Relaxed structures from a DFT study of randomly placed interstitial O atoms in VSi2 (P6222); 5.8 per 100 lattice sites, begun with parallel moments

They can include metastable forms, forms that only their symmetry keeps from distorting, and reference structures, such as a clean host or a free molecule. Many lattices were held, and may come from another functional. Learned potentials proposed many of the starting structures, and made any amorphous part.

A periodic cell (11 O, 126 Si and 63 V atoms), relaxed in PBEsol with the lattice free:
200
Lattice="-11.5052 3.9992 -0.0047 2.2857 3.9701 -12.8307 -6.8921 -11.9576 -6.4363" pbc="T T T"
V -10.352 -5.976 -18.222
V -5.771 -6.005 -18.201
Si -12.642 -4.645 -18.204
Si -8.031 -4.61 -18.167
Si -14.993 -3.359 -18.226
Si -11.59 -2.864 -16.152
V -6.922 -7.982 -16.08
Si -9.216 -6.65 -16.096
Si -4.639 -6.708 -16.091
Si -11.508 -5.369 -16.052
Si -6.93 -5.357 -16.076
V -13.8 -3.989 -16.055
V -4.645 -4.014 -16.093
V -9.2 -3.884 -16.074
Si -2.321 -2.758 -16.082
Si -13.944 -1.344 -16.143
Si -9.19 -1.263 -16.068
V -11.493 0.157 -16.122
Si -6.818 -2.832 -15.987
Si -4.45 -1.309 -15.949
V -6.922 0.198 -15.921
O -11.608 -1.49 -15.048
V -12.46 1.861 -14.172
Si -10.225 -7.444 -13.974
Si -5.779 -7.308 -13.986
V -3.493 -6.023 -13.981
V -12.811 -5.933 -14.034
Si -15.031 -4.648 -13.954
Si -10.367 -4.568 -13.962
Si -3.503 -3.404 -13.952
Si -10.135 0.62 -14.021
Si -1.098 0.822 -13.982
Si -10.334 3.416 -13.978
Si -8.014 -8.663 -13.907
V -8.118 -5.979 -13.937
Si -5.792 -4.672 -13.947
Si -8.033 -3.357 -13.9
V -5.687 -1.988 -13.878
Si -12.83 -0.742 -13.945
Si -7.997 -0.713 -13.944
V -8.02 1.992 -13.936
V -3.487 1.998 -13.861
Si -5.774 3.366 -13.893
Si -8.01 4.666 -13.946
Si -12.701 -3.463 -13.847
V -10.202 -2.044 -13.784
Si -3.513 -0.524 -13.843
Si -5.768 0.692 -13.828
O -11.479 -6.774 -12.873
O -2.251 -1.257 -12.803
O -12.149 1.227 -12.417
V -10.514 1.993 -12.041
Si -5.494 -8.618 -11.948
Si -3.563 -4.752 -11.864
Si -8.022 0.557 -11.868
Si -10.405 4.747 -11.854
Si -8.115 -7.27 -11.797
V -14.881 -5.981 -11.79
V -5.8 -6.04 -11.814
Si -8.061 -4.641 -11.804
Si -14.864 -3.308 -11.809
Si -10.388 -3.341 -11.755
Si -5.89 -3.347 -11.848
V -12.63 -2.028 -11.797
V -8.081 -1.998 -11.799
Si -5.749 -0.639 -11.755
V -1.202 2.015 -11.778
Si 1.122 3.338 -11.764
Si -7.925 3.365 -11.817
Si -3.45 3.373 -11.757
Si -1.192 4.649 -11.764
Si -5.755 4.684 -11.765
V -8.094 5.947 -11.774
Si -10.249 -8.72 -11.717
Si -12.72 -7.416 -11.727
V -10.239 -5.893 -11.657
Si -12.636 -4.622 -11.708
Si -10.324 -0.652 -11.745
Si -1.14 -0.413 -11.686
Si -3.576 0.786 -11.673
V -5.806 2.034 -11.742
V -3.646 -2.122 -11.621
Si -13.013 0.305 -11.368
O -6.632 -9.248 -10.799
O -9.184 2.551 -10.745
V -4.622 -3.841 -9.867
Si -6.7 -10.757 -9.77
Si -4.637 -6.918 -9.764
Si -6.977 -5.191 -9.713
V -9.216 -3.969 -9.651
Si -6.932 -2.624 -9.669
Si -9.205 -1.33 -9.65
V -6.943 0.06 -9.653
Si -0.054 1.297 -9.663
Si -6.949 5.292 -9.672
Si -9.237 6.697 -9.666
Si -9.129 -9.136 -9.614
V -11.454 -7.999 -9.615
Si -13.755 -6.664 -9.607
Si -9.195 -6.607 -9.603
Si -15.92 -5.369 -9.552
Si -11.481 -5.281 -9.605
V -13.777 -3.944 -9.597
Si -11.462 -2.69 -9.621
Si -13.683 -1.35 -9.589
Si -4.674 -1.163 -9.619
V -11.435 0.005 -9.568
V -2.358 0.047 -9.609
Si -9.156 1.192 -9.565
Si -4.64 1.39 -9.595
Si -11.621 2.647 -9.622
Si -6.865 2.716 -9.594
Si -2.322 2.715 -9.614
V -4.62 3.999 -9.632
V -9.238 4.138 -9.561
V -6.896 -7.798 -9.478
Si -2.377 -2.569 -9.524
O -4.561 -5.517 -8.741
O -4.778 -3.468 -7.898
Si -10.383 3.288 -7.559
V -10.358 5.941 -7.567
Si -12.701 -8.598 -7.514
Si -14.922 -7.324 -7.506
Si -10.326 -7.32 -7.515
V -17.257 -6.002 -7.532
V -12.613 -5.972 -7.489
V -7.999 -5.955 -7.524
Si -5.79 -4.839 -7.492
Si -14.909 -4.65 -7.478
Si -10.316 -4.629 -7.506
Si -12.538 -3.389 -7.482
Si -7.999 -3.285 -7.544
V -10.306 -1.988 -7.498
V -1.18 -2.01 -7.466
V -5.846 -1.832 -7.48
Si -12.552 -0.698 -7.502
Si -8.103 -0.628 -7.493
Si -3.51 -0.626 -7.492
Si -1.153 0.635 -7.531
Si -10.318 0.657 -7.457
Si -5.77 0.717 -7.51
V -8.072 2 -7.502
V -3.453 2.029 -7.47
Si -5.849 3.302 -7.544
Si -8.045 4.641 -7.492
V -10.477 -9.868 -7.39
Si -8.023 -8.562 -7.436
Si -5.689 -7.441 -7.395
V -14.728 -2.112 -7.387
Si -3.156 -3.455 -7.264
V -10.438 -6.023 -5.476
Si -10.287 4.534 -5.487
Si -5.774 -8.693 -5.368
Si -8.028 -7.386 -5.409
Si -12.672 -7.317 -5.405
V -14.989 -5.996 -5.392
Si -7.944 -4.645 -5.429
Si -14.964 -3.384 -5.354
Si -10.389 -3.3 -5.398
Si -5.906 -3.254 -5.364
V -12.638 -2.008 -5.389
V -3.286 -1.862 -5.381
Si -10.289 -0.648 -5.366
Si -1.029 -0.649 -5.41
Si -5.794 -0.488 -5.412
Si -12.607 0.635 -5.364
Si -8.084 0.68 -5.363
Si -3.491 0.675 -5.361
V -1.209 1.886 -5.424
V -10.317 1.981 -5.384
V -5.765 2.056 -5.393
Si -8.039 3.316 -5.385
V -5.729 -5.907 -5.329
Si -3.426 -4.775 -5.32
Si -12.639 -4.654 -5.345
V -8.062 -2.033 -5.303
O -9.042 -5.363 -4.217
O -4.694 -2.603 -4.231
V -2.335 -0.234 -3.402
Si -11.445 -2.6 -3.273
Si -13.683 -1.236 -3.298
Si -11.453 2.653 -3.255
V -9.169 3.991 -3.255
Si -2.173 -2.726 -3.231
Si -9.183 -1.212 -3.208
Si -4.692 -1.14 -3.165
V -11.441 0.041 -3.242
V -6.896 0.03 -3.236
Si -9.169 1.338 -3.228
Si -4.682 1.375 -3.247
Si -6.908 2.7 -3.226
V -4.516 -4.169 -3.068
Si -7.012 -2.646 -3.1
O -2.219 1.326 -2.174
V -1.141 -1.896 -1.12
Si -5.749 0.666 -1.086
V -8.048 2.016 -1.082
Si -10.334 3.326 -1.111
Si -3.509 -0.648 -1.047
Si -0.994 0.662 -1.041

A periodic cell (11 O, 126 Si and 63 V atoms), relaxed in PBEsol with the lattice free:
200
Lattice="-2.2585 3.9932 12.8619 11.4854 -3.9473 6.4512 6.9142 11.9584 0.0313" pbc="T T T"
Si 1.283 0.728 1.107
Si 3.508 4.648 1.1
Si 5.792 8.576 1.052
V 8.062 9.781 1.18
Si 4.654 -1.319 3.247
V 2.334 -0.003 3.226
Si 4.627 1.311 3.239
Si 2.338 2.642 3.239
Si 6.94 2.704 3.16
V 4.652 3.966 3.222
Si 6.948 5.301 3.192
Si 4.649 6.651 3.244
Si 9.217 6.676 3.204
V 6.947 7.935 3.218
Si 4.761 9.187 3.183
Si 6.97 10.547 3.245
Si 2.399 5.246 3.311
Si 9.256 9.249 3.251
Si 0.141 0.989 3.502
Si 10.241 -0.642 5.21
V 5.9 1.932 5.222
V 10.225 2.079 5.205
V 8.024 -1.962 5.327
Si 3.478 0.616 5.339
Si 8.092 0.691 5.303
Si 8.011 3.366 5.314
Si 12.679 3.384 5.296
Si 3.406 3.468 5.338
Si 10.402 4.613 5.287
Si 5.861 4.742 5.28
V 8.1 6.007 5.335
V 12.659 5.965 5.303
Si 10.39 7.304 5.26
Si 14.94 7.303 5.342
V 10.352 10.002 5.316
Si 5.738 -0.646 5.355
Si 1.175 4.652 5.431
V 3.483 6.01 5.407
Si 5.796 7.304 5.355
Si 8.062 8.638 5.35
Si 12.637 8.674 5.362
V 5.786 9.947 5.391
Si 8.091 11.286 5.424
V 1.266 2.006 5.453
Si 3.668 8.607 5.516
Si 5.779 12.625 5.487
O 11.549 1.316 6.45
O 4.646 2.788 6.469
Si 9.947 8.579 7.214
V 10.487 -1.859 7.279
V 10.251 5.953 7.261
Si 12.904 7.203 7.313
Si 8.084 -0.535 7.419
Si 8.024 4.637 7.428
Si 12.593 4.551 7.404
Si 14.799 8.658 7.43
Si 5.797 0.599 7.492
Si 10.266 0.622 7.506
V 8.057 2.029 7.466
Si 1.176 3.345 7.518
Si 10.307 3.404 7.485
Si 15.078 3.359 7.494
V 5.732 5.967 7.495
Si 5.737 8.629 7.535
Si 10.413 11.324 7.477
V 5.778 13.963 7.529
Si 12.852 -0.614 7.563
V 3.307 1.913 7.606
Si 5.847 3.478 7.572
Si 3.362 4.729 7.611
V 1.178 5.972 7.584
V 15.006 6.021 7.569
Si 17.333 7.243 7.563
Si 3.486 7.316 7.587
Si 7.984 7.262 7.555
V 3.497 9.991 7.576
V 8.007 9.981 7.553
V 12.711 9.969 7.582
Si 5.774 11.29 7.56
Si 7.995 12.592 7.563
V 12.854 2.082 7.718
O 11.173 8.989 8.263
O 11.686 6.812 8.428
O 15.982 9.244 8.529
O 10.821 -1.61 9.24
O 9.983 5.644 9.242
V 13.789 3.868 9.471
V 6.967 -0.004 9.63
Si 4.715 1.356 9.568
Si 6.902 2.646 9.646
Si 2.341 2.815 9.638
V 0.071 4.001 9.635
Si 6.9 5.28 9.619
V 9.258 11.87 9.556
Si 9.133 -1.27 9.726
V 11.587 0.157 9.714
Si 9.235 1.306 9.658
Si 11.446 2.782 9.665
V 9.128 3.907 9.699
V 4.587 3.985 9.687
Si 2.329 5.37 9.715
Si 11.648 5.399 9.697
Si 4.62 6.668 9.675
V 2.343 7.996 9.685
V 6.884 7.955 9.683
Si 4.621 9.273 9.681
Si 9.122 9.401 9.71
Si 6.878 10.717 9.7
V 4.614 11.949 9.67
Si 6.839 13.316 9.673
Si 14.001 6.788 9.779
Si 11.568 10.845 9.785
Si 9.116 6.992 9.878
V 16.164 7.786 9.886
V 11.611 8.142 9.929
Si 13.74 9.366 9.853
O 2.318 1.47 10.814
O 13.916 5.294 10.873
Si -1.441 3.546 11.392
Si 7.932 3.266 11.742
V 7.866 6.083 11.736
Si 8.098 0.686 11.788
V 5.723 2.01 11.778
V 10.354 2.029 11.837
Si 10.469 4.507 11.821
Si 1.262 4.704 11.796
Si 5.782 4.662 11.781
V 3.483 6.032 11.822
Si 1.215 7.341 11.84
Si 5.685 7.37 11.804
Si 3.499 8.653 11.806
Si 8.028 8.704 11.84
V 5.759 9.982 11.806
V 10.349 10.081 11.818
Si 3.464 11.304 11.803
Si 5.755 12.579 11.791
Si 10.363 -0.581 11.858
Si 12.658 3.248 11.865
Si 3.508 3.484 11.903
Si 10.353 7.484 11.898
V 15.024 10.022 11.882
Si 7.995 11.308 11.858
Si 12.73 11.357 11.867
Si 10.517 12.665 11.858
V 12.452 6.113 11.991
Si 14.998 7.442 11.992
Si 12.732 8.725 11.968
V 7.833 14.129 12.11
O -0.655 3.275 12.86
O 9.206 5.243 12.902
Si 8.079 -0.562 13.92
Si 5.739 0.7 13.943
V 8.069 2.033 13.916
Si 5.748 3.343 13.905
V 5.859 6.009 13.905
Si 3.551 7.37 13.935
Si 5.784 8.652 13.933
V 3.536 9.976 13.948
Si 5.849 11.273 13.946
Si 10.338 0.675 13.979
V 3.507 2.036 13.967
Si 10.478 3.26 14.04
Si 7.975 4.525 13.969
Si 12.693 4.649 13.97
Si 3.537 4.742 13.982
V 1.27 6.004 13.965
V 10.556 6.117 14.043
Si 8.105 7.437 13.963
Si 12.765 7.411 14.045
Si 10.376 8.74 13.977
Si 14.971 8.721 14.033
V 8.098 9.997 13.964
V 12.7 10.044 14.011
Si 10.411 11.364 13.974
Si 8.086 12.619 13.987
Si 1.432 3.447 14.075
Si 6.895 2.699 16.021
Si 6.931 5.324 16.031
Si 16.005 10.583 15.991
Si 9.194 1.382 16.071
Si 11.553 2.734 16.148
V 4.645 4.011 16.082
V 9.247 4.005 16.071
Si 11.589 5.338 16.087
Si 9.246 6.678 16.055
V 6.959 8.004 16.074
V 11.541 8.021 16.072
Si 9.242 9.303 16.065
Si 13.791 9.29 16.131
Si 11.533 10.714 16.087
V 9.269 11.986 16.084
V 13.834 11.997 16.092
Si 11.553 13.276 16.111
Si 13.831 6.706 16.15
Si 7.982 0.691 18.239
V 10.331 2.14 18.232
Si 10.48 4.607 18.163
V 14.97 9.991 18.229
V 12.644 6.014 18.262
Si 12.702 8.66 18.251
